DFT results

crystal	symmetry	theory	result
Re2Te3Se	P-1	r2SCAN+rVV10	5d-projected electron count per Re site in the occupied bands 6.0; occupied Re 5d band centre relative to the VBM -3.00 eV; 5s-projected electron count per Te site in the occupied bands 1.8; occupied Te 5s band centre relative to the VBM -11.66 eV; 5p-projected electron count per Te site in the occupied bands 4.1; occupied Te 5p band centre relative to the VBM -3.47 eV
orthorhombic Tl2UF6	Immm	r2SCAN+U	6s-projected electron count per Tl site in the occupied bands 1.9; occupied Tl 6s band centre relative to the VBM -3.61 eV; 6p-projected electron count per Tl site in the occupied bands 0.4; occupied Tl 6p band centre relative to the VBM -5.05 eV; 6d-projected electron count per U site in the occupied bands 1.1; occupied U 6d band centre relative to the VBM -5.75 eV
CsK2(CO3)2	C2/m	DFT (r2SCAN)	5p-projected electron count per Cs site in the occupied bands 6.0; barycentre of the filled part of the Cs 5p band referenced to the Fermi energy -7.05 eV; 3p-projected electron count per K site in the occupied bands 6.0; barycentre of the filled part of the K 3p band referenced to the Fermi energy -12.14 eV; 2p-projected electron count per C site in the occupied bands 1.4; barycentre of the filled part of the C 2p band referenced to the Fermi energy -5.91 eV
rhombohedral BiAm3Ru4O14	R-3m	DFT (r2SCAN)	6s-projected electron count per Bi site in the occupied bands 1.8; barycentre of the filled part of the Bi 6s band referenced to the Fermi energy -9.40 eV; 6p-projected electron count per Bi site in the occupied bands 1.3; barycentre of the filled part of the Bi 6p band referenced to the Fermi energy -5.38 eV; 6d-projected electron count per Am site in the occupied bands 1.1; barycentre of the filled part of the Am 6d band referenced to the Fermi energy -5.39 eV
triclinic CuC2NH2Br	P-1	r2SCAN+rVV10	3d-projected electron count per Cu site in the occupied bands 9.8; occupied Cu 3d band centre relative to the VBM -1.22 eV; 2p-projected electron count per C site in the occupied bands 2.4; occupied C 2p band centre relative to the VBM -6.61 eV; 2p-projected electron count per N site in the occupied bands 3.2; occupied N 2p band centre relative to the VBM -6.17 eV
orthorhombic Ca5Ga2	Ibam	DFT (r2SCAN)	4s-projected electron count per Ga site in the occupied bands 1.6; barycentre of the filled part of the Ga 4s band referenced to the Fermi energy -5.63 eV; 4p-projected electron count per Ga site in the occupied bands 3.9; barycentre of the filled part of the Ga 4p band referenced to the Fermi energy -0.96 eV
orthorhombic YPd6Zn5	Cmmm	DFT (r2SCAN)	4d-projected electron count per Y site in the occupied bands 2.3; barycentre of the filled part of the Y 4d band referenced to the Fermi energy -3.23 eV; 4d-projected electron count per Pd site in the occupied bands 9.5; barycentre of the filled part of the Pd 4d band referenced to the Fermi energy -3.40 eV; 3d-projected electron count per Zn site in the occupied bands 10; barycentre of the filled part of the Zn 3d band referenced to the Fermi energy -7.53 eV
tetragonal BaNiPtGe2	I-4m2	DFT (r2SCAN)	4s-projected electron count per Ge site in the occupied bands 1.6; barycentre of the filled part of the Ge 4s band referenced to the Fermi energy -8.84 eV; 4p-projected electron count per Ge site in the occupied bands 3.2; barycentre of the filled part of the Ge 4p band referenced to the Fermi energy -3.24 eV
monoclinic KMn2Cr3Te8	C2/m	r2SCAN+rVV10	5s-projected electron count per Te site in the occupied bands 1.8; barycentre of the filled part of the Te 5s band referenced to the Fermi energy -11.14 eV; 5p-projected electron count per Te site in the occupied bands 4.6; barycentre of the filled part of the Te 5p band referenced to the Fermi energy -2.74 eV
trigonal Ca2(CN2)F2	P-3m1	DFT (r2SCAN)	2p-projected electron count per C site in the occupied bands 1.9; occupied C 2p band centre relative to the VBM -4.18 eV; 2p-projected electron count per N site in the occupied bands 4.2; occupied N 2p band centre relative to the VBM -2.53 eV; 2p-projected electron count per F site in the occupied bands 5.8; occupied F 2p band centre relative to the VBM -4.27 eV
MgNi2Ga5	Immm	DFT (r2SCAN)	3d-projected electron count per Ni site in the occupied bands 8.9; barycentre of the filled part of the Ni 3d band referenced to the Fermi energy -2.18 eV; 4s-projected electron count per Ga site in the occupied bands 1.1; barycentre of the filled part of the Ga 4s band referenced to the Fermi energy -6.63 eV; 4p-projected electron count per Ga site in the occupied bands 2.3; barycentre of the filled part of the Ga 4p band referenced to the Fermi energy -4.11 eV
trigonal LaMgAuP2	P3m1	DFT (r2SCAN)	5d-projected electron count per La site in the occupied bands 2.1; 4f-projected electron count per La site in the occupied bands 0.2; occupied La 4f band centre relative to the VBM -2.05 eV; 5d-projected electron count per Au site in the occupied bands 9.7; occupied Au 5d band centre relative to the VBM -4.89 eV; 3p-projected electron count per P site in the occupied bands 4.2
tetragonal LaMg2InGe	I4mm	DFT (r2SCAN)	5p-projected electron count per In site in the occupied bands 2.9; barycentre of the filled part of the In 5p band referenced to the Fermi energy -2.23 eV; 4s-projected electron count per Ge site in the occupied bands 1.5; barycentre of the filled part of the Ge 4s band referenced to the Fermi energy -8.85 eV; 4p-projected electron count per Ge site in the occupied bands 3.6; barycentre of the filled part of the Ge 4p band referenced to the Fermi energy -2.67 eV
orthorhombic LaY4S5	Immm	DFT (r2SCAN)	5d-projected electron count per La site in the occupied bands 2.3; 4f-projected electron count per La site in the occupied bands 0.2; barycentre of the filled part of the La 4f band referenced to the Fermi energy -2.52 eV; 4d-projected electron count per Y site in the occupied bands 2.1; 3p-projected electron count per S site in the occupied bands 4.6; barycentre of the filled part of the S 3p band referenced to the Fermi energy -5.38 eV
monoclinic LiPaBr6	C2	r2SCAN+rVV10	6d-projected electron count per Pa site in the occupied bands 2.6; 5f-projected electron count per Pa site in the occupied bands 1.6; occupied Pa 5f band centre relative to the VBM -1.06 eV; 4p-projected electron count per Br site in the occupied bands 5.2; occupied Br 4p band centre relative to the VBM -1.42 eV
cubic CuSc2Se4	Fd-3m	DFT (r2SCAN)	3d-projected electron count per Cu site in the occupied bands 9.6; barycentre of the filled part of the Cu 3d band referenced to the Fermi energy -1.78 eV; 3d-projected electron count per Sc site in the occupied bands 1.6; 4p-projected electron count per Se site in the occupied bands 4.7; barycentre of the filled part of the Se 4p band referenced to the Fermi energy -2.24 eV
monoclinic Co3Sn5Sb	P2/m	DFT (r2SCAN)	3d-projected electron count per Co site in the occupied bands 8.1; barycentre of the filled part of the Co 3d band referenced to the Fermi energy -1.81 eV; 5s-projected electron count per Sn site in the occupied bands 1.6; barycentre of the filled part of the Sn 5s band referenced to the Fermi energy -7.23 eV; 5p-projected electron count per Sn site in the occupied bands 2.5; barycentre of the filled part of the Sn 5p band referenced to the Fermi energy -3.13 eV
monoclinic ordered Cd0.5Zn0.5Te	Cm	r2SCAN+rVV10	4d-projected electron count per Cd site in the occupied bands 10; occupied Cd 4d band centre relative to the VBM -8.43 eV; 3d-projected electron count per Zn site in the occupied bands 10; occupied Zn 3d band centre relative to the VBM -6.86 eV; 5s-projected electron count per Te site in the occupied bands 1.9; occupied Te 5s band centre relative to the VBM -11.03 eV
monoclinic K2UBr2Cl4	C2/m	r2SCAN+U	3p-projected electron count per K site in the occupied bands 6.0; occupied K 3p band centre relative to the VBM -12.78 eV; 6d-projected electron count per U site in the occupied bands 2.2; 5f-projected electron count per U site in the occupied bands 2.8; occupied U 5f band centre relative to the VBM -0.77 eV; 4p-projected electron count per Br site in the occupied bands 5.4
monoclinic K2Co3V2O8(OH)2	C2/m	r2SCAN+U	3p-projected electron count per K site in the occupied bands 6.0; occupied K 3p band centre relative to the VBM -12.15 eV; 3d-projected electron count per Co site in the occupied bands 7.2; occupied Co 3d band centre relative to the VBM -2.44 eV; 3d-projected electron count per V site in the occupied bands 2.9; occupied V 3d band centre relative to the VBM -3.81 eV
tetragonal Cu2InBS4	I-4	DFT (r2SCAN)	3p-projected electron count per S site in the occupied bands 4.6; occupied S 3p band centre relative to the VBM -4.26 eV
monoclinic BaMg3Al2	C2/m	DFT (r2SCAN)	5p-projected electron count per Ba site in the occupied bands 6.0; barycentre of the filled part of the Ba 5p band referenced to the Fermi energy -13.66 eV; 3p-projected electron count per Al site in the occupied bands 3.4; barycentre of the filled part of the Al 3p band referenced to the Fermi energy -1.57 eV
rhombohedral LaAu4In3	R-3m	DFT (r2SCAN)	5d-projected electron count per La site in the occupied bands 2.1; barycentre of the filled part of the La 5d band referenced to the Fermi energy -2.61 eV; 4f-projected electron count per La site in the occupied bands 0.2; barycentre of the filled part of the La 4f band referenced to the Fermi energy -2.20 eV; 5d-projected electron count per Au site in the occupied bands 9.6; barycentre of the filled part of the Au 5d band referenced to the Fermi energy -4.85 eV
hexagonal NbP	P-6m2	DFT (r2SCAN)	4d-projected electron count per Nb site in the occupied bands 4.3; barycentre of the filled part of the Nb 4d band referenced to the Fermi energy -2.60 eV; 3p-projected electron count per P site in the occupied bands 3.5; barycentre of the filled part of the P 3p band referenced to the Fermi energy -3.64 eV